Calculated properties

| Formula | System | Functional | Remark | Result |
|---|---|---|---|---|
| bridged organosilica glass (SiCOH) with 25% CH2 and 75% O bridges (simulated as Si32C16O48H32) | one triplet O2 molecule, energetically preferred site in one glass model, centered 2.75 Å from the nearest atom of the unperturbed network, closest approach O–H at 2.65 Å | r2SCAN+rVV10 | not checked against measurements; the glass is a bond-switching model; the search can miss sites where the gas takes an electron or reacts | solution energy (relative to the free gas, negative if bound) -0.29 eV; vibrational zero-point contribution to the solution energy E_sol 0.02 eV |
| rutile-structured TiO2 with 2 aluminum substituted for titanium and 1 missing oxygen atom per 16 formula units | lowest arrangement found, stress-free, space group Fmm2, the ideal rutile cell's axes a ≤ b | LDA | not checked against measurements | length of lattice vector a 4.536 Å; lattice parameter b 4.536 Å; unit cell parameter c 2.912 Å; unit-cell volume per formula unit (V/Z) 29.96 Å^3; largest absolute difference between a cell angle and 90° 1.1 ° |